Q: What does DFT (r2SCAN) give for Y₂Sc (R3m)?
A: The magnetization is 0.008 T and the P(E_F) is -21 %.

Task: estimate the r²SCAN+rVV10 result for Ra2AgCl6 (P21/c).
Answer: magnetization 0.044 T

Q: What does DFT (r2SCAN) give for Ni₃Rh₃Ir₂ (C2/m)?
A: The magnetization is 0.41 T and the P(E_F) is -4 %.

Q: What does r²SCAN+U give for Li2AgVCl6 (R3)?
A: The magnetization is 0.11 T.